Simulation summary

DFT-r2SCAN run on Mn2WV6 (space group C2/m, monoclinic) finished: stiffness coefficient c44 = 58.8 GPa, stiffness coefficient c55 = 68.5 GPa, stiffness coefficient c66 = 54.5 GPa, stiffness coefficient c15 = 30.8 GPa, stiffness coefficient c25 = 5.0 GPa, stiffness coefficient c35 = -32.8 GPa
DFT-r2SCAN run on Au2Mg3Ba2 (space group C2/m, monoclinic) finished: stiffness coefficient c44 = 24.5 GPa, stiffness coefficient c55 = 12.8 GPa, stiffness coefficient c66 = 19.6 GPa, stiffness coefficient c15 = 0.9 GPa, stiffness coefficient c25 = -0.7 GPa, stiffness coefficient c35 = 0.0 GPa
DFT-r2SCAN run on Pt3Rh2Fe3 (space group Immm, orthorhombic) finished: stiffness coefficient c44 = 126 GPa, stiffness coefficient c55 = 96.4 GPa, stiffness coefficient c66 = 117 GPa
DFT-r2SCAN run on RhTaSi (space group Pnma, orthorhombic) finished: stiffness coefficient c11 = 397 GPa, stiffness coefficient c12 = 201 GPa, stiffness coefficient c13 = 155 GPa, stiffness coefficient c22 = 367 GPa, stiffness coefficient c23 = 189 GPa, stiffness coefficient c33 = 449 GPa
r2SCAN+U run on cubic perovskite URbO3 finished: stiffness coefficient c11 = 296 GPa, stiffness coefficient c12 = 70.2 GPa, stiffness coefficient c44 = 57.4 GPa
r2SCAN+U run on V4MgO10 (space group P-1, triclinic) finished: stiffness coefficient c11 = 120 GPa, stiffness coefficient c12 = 35.2 GPa, stiffness coefficient c13 = 47.1 GPa, stiffness coefficient c22 = 164 GPa, stiffness coefficient c23 = 19.8 GPa, stiffness coefficient c33 = 194 GPa
DFT-r2SCAN run on ZnTe2O5 (space group Pbcn, orthorhombic) finished: stiffness coefficient c44 = 28.8 GPa, stiffness coefficient c55 = 44.0 GPa, stiffness coefficient c66 = 30.8 GPa
DFT-r2SCAN run on ZnFeZr4 (space group P4/mcc, tetragonal) finished: stiffness coefficient c11 = 133 GPa, stiffness coefficient c12 = 99.2 GPa, stiffness coefficient c13 = 83.9 GPa, stiffness coefficient c33 = 113 GPa, stiffness coefficient c44 = 29.6 GPa, stiffness coefficient c66 = 23.8 GPa
DFT-r2SCAN run on Ga5Ru6Ta (space group Cmmm, orthorhombic) finished: stiffness coefficient c44 = 125 GPa, stiffness coefficient c55 = 114 GPa, stiffness coefficient c66 = 95.3 GPa
r2SCAN+rVV10 run on C6H8BaO10S2 (space group P-1) finished: stiffness coefficient c44 = 18.5 GPa, stiffness coefficient c55 = 9.9 GPa, stiffness coefficient c66 = 11.5 GPa, stiffness coefficient c14 = 0.3 GPa, stiffness coefficient c15 = 0.0 GPa, stiffness coefficient c16 = 1.0 GPa
DFT-r2SCAN run on W3MgK4O12 (space group P-1, triclinic) finished: stiffness coefficient c11 = 40.9 GPa, stiffness coefficient c12 = 16.0 GPa, stiffness coefficient c13 = 17.7 GPa, stiffness coefficient c22 = 54.4 GPa, stiffness coefficient c23 = 25.8 GPa, stiffness coefficient c33 = 53.9 GPa
r2SCAN+rVV10 run on C36H34N2NiO6 (space group P-1, triclinic) finished: stiffness coefficient c24 = -0.5 GPa, stiffness coefficient c25 = 0.2 GPa, stiffness coefficient c26 = 3.2 GPa, stiffness coefficient c34 = 12.6 GPa, stiffness coefficient c35 = 10.9 GPa, stiffness coefficient c36 = 6.6 GPa
DFT-r2SCAN run on Al3NiSc (space group Pnma, orthorhombic) finished: stiffness coefficient c11 = 203 GPa, stiffness coefficient c12 = 62.8 GPa, stiffness coefficient c13 = 61.4 GPa, stiffness coefficient c22 = 180 GPa, stiffness coefficient c23 = 79.9 GPa, stiffness coefficient c33 = 179 GPa
DFT-r2SCAN run on HfSr2O4 (space group P4_2/ncm, tetragonal) finished: stiffness coefficient c11 = 195 GPa, stiffness coefficient c12 = 106 GPa, stiffness coefficient c13 = 87.0 GPa, stiffness coefficient c33 = 214 GPa, stiffness coefficient c44 = 61.1 GPa, stiffness coefficient c66 = 99.7 GPa
r2SCAN+rVV10 run on magnesium chloride diammoniate (Mg(NH3)2Cl2) (space group Imma, orthorhombic) finished: stiffness coefficient c44 = 16.2 GPa, stiffness coefficient c55 = 15.2 GPa, stiffness coefficient c66 = 9.4 GPa
DFT-r2SCAN run on In3TlS5 (space group C2/m, monoclinic) finished: stiffness coefficient c11 = 49.1 GPa, stiffness coefficient c12 = 16.3 GPa, stiffness coefficient c13 = 29.6 GPa, stiffness coefficient c22 = 89.1 GPa, stiffness coefficient c23 = 31.1 GPa, stiffness coefficient c33 = 69.4 GPa